Simulation summary

[DFT-r2SCAN] Ga vacancy with added 3 H near the interface of amorphous SiO2 on amorphous InGaZnO4 (model 2), a-InGaZnO4 side of interface 1, d = 2.4 Å (remark: one site in one model; includes a wider rearrangement of the stack; not checked against measurements): energy gained by binding 3 separate interstitial H atoms from 5.0 Å into a-InGaZnO4 (positive if bound), EF at the middle of the a-InGaZnO4 band gap = 2.33 eV